Simulation summary

TiMgGeO5 (Amm2, #38), Ag_Mg (site 2 of 2), 1/6 substitution / DFT (PBEsol) (remark: doubtful) / total spin magnetic moment of the cell: 1 μB / largest local magnetic moment (spin contribution): 0.404 μB
FeIn2S4 (iron indium sulfide) (I41/amd, #141), N_S, 1/16 substitution / DFT (PBEsol) / cell length a: 7.345 Å / unit cell dimension c: 10.41 Å / average distance from the dopant atom to the nearest neighboring atom: 1.928 Å / volumetric strain based on volume per atom: -2.932 %
ordered Zr0.5Ti0.5N(11-20) surface (R-3m, #166), 9.4 Å thick / optB88-vdW / calculated E_g: 0.00 eV
VNiSi (vanadium nickel silicide) (F-43m, #216), (110) slab, 9.6 Å thick / DFT (PBEsol) / nearest-neighbor distance averaged over all atoms: 2.299 Å / film thickness t from the outermost nuclear positions: 7.806 Å / closest atom–atom distance: 2.253 Å
Ta2N (tantalum nitride) (P-31m, #162) / DFT (PBEsol) / electronic density of states near the Fermi level (within about 0.4 eV): 0.358 states/eV per atom
ordered Sn0.25Ge0.75S1.25Se0.75 (Cm, #8) / SevenNet-l3i5 (machine-learned potential) / cell volume per atom: 22.8 Å^3/atom
WMo6C7 (P-6m2), V substituting for Mo (site 1 of 3), 16.7% V / r2SCAN meta-GGA / cell length a: 2.907 Å / unit cell dimension c: 19.60 Å / doped-site bond distance d_avg, averaged over the 6 nearest neighbours: 2.148 Å / volumetric strain based on volume per atom: -1.434 %
ordered Sn0.1Ge0.7Si0.2 (R3m, #160), Ga_Si (next to 4 Ge), Ga doping level: 16.7% / DFT (PBEsol) / cell length a: 4.028 Å / unit cell dimension c: 49.86 Å / doped-site bond distance d_avg, averaged over the 4 nearest neighbours: 2.448 Å / volumetric strain based on volume per atom: 0.211 %